Simulation summary

compound & space group & system & theory & remark & top optical phonon [cm⁻¹] \\
\hline
Mg$_2$ZnS$_3$ & Cc & fixed Mg$_2$ZnSe$_3$ cell & r2SCAN & without LO-TO splitting & 281 \\
Nb$_8$Ir & I4/mmm & - & r2SCAN & without LO-TO splitting & 233 \\
PtPdSn4 & P4/mmm & - & HSE06 & without LO-TO splitting & 169 \\
LaBiAl$_2$O$_6$ & Imm2 & [100] axis strained uniaxially by +1.5% & SevenNet-0 (machine-learned potential) & without LO-TO splitting & 716 \\
ordered In$_{0.75}$Ga$_{0.25}$N & P$\bar{4}$m2 & - & PBEsol & without LO-TO splitting & 604 \\
TiMo$_2$SiC$_4$ & P3m1 & - & SevenNet-l3i5 (machine-learned potential) & doubtful: it relaxed to a cell whose proportions differ from the given one's by over 8%; without LO-TO splitting & 840 \\
Mg$_4$Hg$_3$S$_6$Se & R3m & P = 1 GPa & r2SCAN & without LO-TO splitting & 400 \\
KSnFI2 & P21/m & +1.5% biaxial strain in the (001) plane & r²SCAN+D3(BJ) & without LO-TO splitting & 412 \\
LiScAgAl & F$\bar{4}$3m & - & HSE12s & without LO-TO splitting & 379 \\
RbScGeCl6 & P312, No. 149 & - & GAM & without LO-TO splitting & 279 \\
Na$_2$TlNbO$_4$ & I$\bar{4}$2m & -3% biaxial strain in (001), no Poisson relaxation & r²SCAN+D3(BJ) & without LO-TO splitting & 826 \\
ilmenite CdSnO$_3$ & - & +2.4% biaxial strain in (10$\bar{1}$0), no Poisson relaxation & PBEsol & without LO-TO splitting & 562 \\
TiNbSiGe & Pmm2 & - & PBEsol & without LO-TO splitting & 376 \\
WNiGa & P$\bar{6}$2m & - & PBEsol & without LO-TO splitting & 313 \\
Y$_3$C & Immm & - & rev-vdW-DF2 & without LO-TO splitting & 361 \\
HfV$_2$CN$_2$ & I4mm & - & PBEsol & without LO-TO splitting & 710 \\
Y$_2$Co$_2$In & Immm & fixed Y$_2$Ir$_2$In cell & PET-OMat-S (machine-learned potential) & without LO-TO splitting & 216 \\
ordered Mg$_{0.5}$Hg$_{0.5}$S & P$\bar{4}$m2 & - & PBEsol & without LO-TO splitting & 347 \\
Na2CsNbO4 & I-42m & - & r2SCAN & without LO-TO splitting & 808 \\
BaIrGe & P4/nmm & +3% biaxial strain in (001), no Poisson relaxation & HSE06 & without LO-TO splitting & 226 \\
VRe2 & I4/mmm & - & HISS & without LO-TO splitting & 343 \\
RuNO2F6 & Cmmm & at 6 GPa & rVV10 & doubtful: it relaxed to a cell whose proportions differ from the given one's by over 8%; without LO-TO splitting & 2328 \\
MgSiF$_6$ & Fm$\bar{3}$m & - & PBEsol & without LO-TO splitting & 720 \\
KH$_2$I & P2$_1$/m & - & r²SCAN+D3(BJ) & without LO-TO splitting & 4387 \\
Sr$_2$Pd$_2$Ag & Immm & - & PBEsol & without LO-TO splitting & 170 \\
BAlNAs & R3m & - & PET-OMat-S (machine-learned potential) & without LO-TO splitting & 976 \\
LiScNiSn & F$\bar{4}$3m & - & rVV10 & without LO-TO splitting & 388 \\
NbCuZn & P-6m2 & - & r2SCAN & without LO-TO splitting & 252 \\
NaTlS$_2$ & P$\bar{6}$m2 & - & PBEsol & without LO-TO splitting & 391 \\
Sn2Ge5Si & P3m1 & +1.5% uniaxial strain along [0001] & PBEsol & without LO-TO splitting & 356 \\
B4PSb3 & R3m & - & PET-OMAD-S (machine-learned potential) & without LO-TO splitting & 737 \\
HgCN2 & P21/c & -1.2% uniaxial strain along [001] & rVV10 & without LO-TO splitting & 2026 \\